{"formula": "BaHf(BO3)2", "sg": "R-3c", "xc": "r2SCAN", "magnetic moment [μB per atom]": 0.00}